Computed values

Au2 B4 Nb1 Ti2 [C2/m, No. 12], (001)-oriented surface / r2SCAN (remark: on (001), next to Au) / r2SCAN H₂O(g) dissociative chemisorption barrier: 1.30 eV / DFT-r2SCAN reaction barrier for H₂O dissociation from the adsorbed molecular precursor: 1.58 eV / r2SCAN transition-state energy for H₂O dissociation: 1.30 eV / energy of dissociatively adsorbed H₂O with adjacent fragments, using the r²SCAN functional: 0.57 eV
Co2 Ge1 Si1 [P2₁, No. 4], (101)-oriented surface / r2SCAN (remark: on (101), O next to Si, H to Co) / r2SCAN H₂O(g) dissociative chemisorption barrier: 0.27 eV / DFT-r2SCAN reaction barrier for H₂O dissociation from the adsorbed molecular precursor: 0.54 eV / r2SCAN transition-state energy for H₂O dissociation: 0.27 eV / energy of dissociatively adsorbed H₂O with adjacent fragments, using the r²SCAN functional: -0.89 eV
Au2 B4 Ti3 [P3̄m1, No. 164], (0001)-oriented surface / r2SCAN (remark: on (0001), next to Au) / r2SCAN H₂O(g) dissociative chemisorption barrier: 1.50 eV / DFT-r2SCAN reaction barrier for H₂O dissociation from the adsorbed molecular precursor: 1.76 eV / r2SCAN transition-state energy for H₂O dissociation: 1.50 eV
S8 V5 [C2/m, No. 12], (001)-oriented surface / r2SCAN (remark: on the first side of (001), O next to V, H to S) / r2SCAN H₂O(g) dissociative chemisorption barrier: 0.23 eV / DFT-r2SCAN reaction barrier for H₂O dissociation from the adsorbed molecular precursor: 0.77 eV / r2SCAN transition-state energy for H₂O dissociation: 0.23 eV / energy of dissociatively adsorbed H₂O with adjacent fragments, using the r²SCAN functional: -0.20 eV
Co2FeN3 [Imm2], (010) surface / r2SCAN (remark: on (010), with the saddle 0.36 eV below the gas) / r2SCAN H₂O(g) dissociative chemisorption barrier: 0.00 eV
Y3Ni8Ge8 [I4/mmm], (118) surface / r2SCAN (remark: on (118), with the saddle 0.49 eV below the gas) / r2SCAN H₂O(g) dissociative chemisorption barrier: 0.00 eV
B4 Be2 Ta3 [C2/m, No. 12], (001)-oriented surface / r2SCAN (remark: on the Be side of (001), with the saddle 0.63 eV below the gas) / r2SCAN H₂O(g) dissociative chemisorption barrier: 0.00 eV
Mo3 Os1 Pt2 [Pmma, No. 51], (001)-oriented surface / r2SCAN (remark: on (001), O next to Mo, H to Pt) / r2SCAN H₂O(g) dissociative chemisorption barrier: 0.05 eV / DFT-r2SCAN reaction barrier for H₂O dissociation from the adsorbed molecular precursor: 0.64 eV / r2SCAN transition-state energy for H₂O dissociation: 0.05 eV
Ba3 O10 Ru1 Sn2 Sr1 [P4/nmm, No. 129], (001)-oriented surface / r2SCAN (remark: on (001), with the saddle 0.72 eV below the gas) / r2SCAN H₂O(g) dissociative chemisorption barrier: 0.00 eV